At the HSE06 ΔSCF on r²SCAN+rVV10 geometries level, a C atom (bonded to 3 H and C) of intact adsorbed AlH3(NEtMe2) on (0001)-oriented α-Al₂O₃ with its surface hydroxylated to 15.3 bridging OH per nm² (surface coverage 0.73 nm⁻²) (remark: its lab check passed, but had no case like this) shows a C 1s core-level binding energy (CLBE, from the surface's pre-adsorption vacuum level, aligned to one measured peak) of 289.94 eV.
At the r²SCAN ΔSCF on r²SCAN+rVV10 geometries level, a C atom (in C12H30N4W; bonded to 3 H and C; 4.7 Å above the adsorbate-free surface's top heavy atom; one of 3 alike) of reacted W(NtBu)2(NMe2)2 (turned into C12H31N4OW (with OH from the slab, on Hf and O)) on HfO₂(1̄11) (monoclinic, hydroxylated, 2.3 terminal OH nm⁻² + 2.3 bridging OH nm⁻²) (surface coverage 0.57 nm⁻²) (remark: its lab check passed, but had no case like this; other products may be lower) shows a C 1s core-level binding energy (CLBE, from the surface's pre-adsorption vacuum level, aligned to one measured peak) of 290.06 eV.
At the r²SCAN ΔSCF on r²SCAN+rVV10 geometries level, a C atom (in C4H12N2Sn; bonded to 3 H and N; one of 4 alike) of the adsorbed product of the step O-H* + O-Sn(NMe2)3* → (O)2Sn(NMe2)2* + HNMe2 (earlier: Sn(NMe2)4 binds at O-H and loses NMe2 as HNMe2) on OH-covered β-Ga₂O₃(010) (terminal hydroxyl density 5.8 nm⁻², bridging hydroxyl density 5.8 nm⁻²) (surface coverage 0.73 nm⁻²) (remark: its lab check passed, but had no case like this; the product may have lower forms) shows a C 1s core-level binding energy (CLBE, from the surface's pre-adsorption vacuum level, aligned to one measured peak) of 289.97 eV.
At the PBEsol ΔSCF on r²SCAN+rVV10 geometries level, a C atom (bonded to 2 H and C, and to 3 Cu of the surface) of intact adsorbed C2H5 on adsorbate-free Cu (111) facet (surface coverage 1.14 nm⁻²) shows a C 1s BE (vs. EF, one-point calibration to experiment) of 283.85 eV.
At the r²SCAN ΔSCF on r²SCAN+rVV10 geometries level, a C atom (bonded to 3 H and C) of intact adsorbed Si(nPr)(OMe)3 on bare Mo(110) (coverage 0.65 per nm²) (remark: its lab check passed, but had no case like this; at best metastable, as a reacted form is lower; a charge-transfer final state, so the main line may lie higher) shows a C 1s BE (vs. EF, one-point calibration to experiment) of 286.61 eV.
According to HSE06 ΔSCF on r²SCAN+rVV10 geometries, a C atom (bonded to 2 H, O and C) of intact adsorbed EtOH on bare zinc-blende ZnS(110) (coverage 0.82 per nm²) (remark: its lab check passed, but had no case like this) has a C 1s core-level binding energy (CLBE, from the surface's pre-adsorption vacuum level, aligned to one measured peak) of 292.08 eV.
At the HSE06 ΔSCF on r²SCAN+rVV10 geometries level, a C atom (in C6H16HfN2; bonded to 3 H and N; one of 2 alike) of the adsorbed product of the step O-H* + O-Hf(NEtMe)3* → (O)2Hf(NEtMe)2* + HNEtMe (earlier: Hf(NEtMe)4 binds at O-H and loses NEtMe as HNEtMe) on (001)-oriented monoclinic ZrO₂ after surface hydroxylation (7.5 × 10¹⁴ OH/cm² in bridging sites) (surface coverage 0.93 nm⁻²) (remark: its lab check passed, but had no case like this; the product may have lower forms) shows a C 1s core-level binding energy (CLBE, from the surface's pre-adsorption vacuum level, aligned to one measured peak) of 290.74 eV.
According to PBEsol ΔSCF on r²SCAN+rVV10 geometries, a C atom (in C4H13N2OSi; bonded to 3 H and N; one of 4 alike) of the adsorbed product of the step O-SiH(NMe2)2* + H2O2 → O-Si(NMe2)2(OH)* + H2O (earlier: SiH(NMe2)3 binds at O-H and loses NMe2 as HNMe2) on low-cristobalite SiO₂ (101) facet terminated by single silanols at 4.9/nm² (surface coverage 0.61 nm⁻²) (remark: its lab check passed, but had no case like this; the product may have lower forms) has a C 1s core-level binding energy (CLBE, from the surface's pre-adsorption vacuum level, aligned to one measured peak) of 291.31 eV.
At the r²SCAN ΔSCF on r²SCAN+rVV10 geometries level, a C atom (in C3H7O; bonded to 3 H and C; C-C 1.52 Å) of reacted iPrOH (split into C3H7O (on Ga) and H (on N)) on clean GaN(101̄0) (surface coverage 1.01 nm⁻²) (remark: its lab check passed, but had no case like this; other products may be lower) shows a C 1s core-level binding energy (CLBE, from the surface's pre-adsorption vacuum level, aligned to one measured peak) of 289.29 eV.
At the PBEsol ΔSCF on r²SCAN+rVV10 geometries level, a C atom (bonded to 3 H and N; one of 2 alike) of intact adsorbed SiH3(NMe2) on p(2×2)-O/Ir(111) (0.25 ML, fcc hollow) (surface coverage 0.98 nm⁻²) (remark: its lab check passed, but had no case like this; at best metastable, as a reacted form is lower) shows a C 1s BE (vs. EF, one-point calibration to experiment) of 285.04 eV.
At the r²SCAN ΔSCF on r²SCAN+rVV10 geometries level, a C atom (bonded to 3 C and Hf) of intact adsorbed Hf(MeCp)2Me(OMe) on adsorbate-free Ru (0001) facet (surface coverage 0.63 nm⁻²) (remark: its lab check passed, but had no case like this; partly dissociated, with a bond stretched by over 18%; at best metastable, as a reacted form is lower) shows a C 1s BE (vs. EF, one-point calibration to experiment) of 284.83 eV.
At the PBEsol ΔSCF on r²SCAN+rVV10 geometries level, a C atom (bonded to 3 H and C; 2.6 Å above the adsorbate-free surface's top heavy atom) of intact adsorbed AlEt3 on bare β-Si3N4(0001) (coverage 0.67 per nm²) (remark: its lab check passed, but had no case like this; the surface is metastable, as it has a lower form; at best metastable, as a reacted form is lower) shows a C 1s core-level binding energy (CLBE, from the surface's pre-adsorption vacuum level, aligned to one measured peak) of 290.89 eV.